DFT results

formula, system, method, remark, core-level Y 3d binding-energy shift (relative to Y on Al's site at charge 0) [eV], initial-state part of the Y 3d shift (relative to Y on Al's site at charge 0) [eV], final-state (screening) part of the Y 3d shift (relative to Y on Al's site at charge 0) [eV]
w-aluminum nitride, "Si_Al-Y_Al pair, charge +1, atom: Y with 5 N at 2.15 to 2.88 Å, part of the defect", r2SCAN ΔSCF, "such values missed their lab check, which had only other elements", 0.59, 0.59, 0.00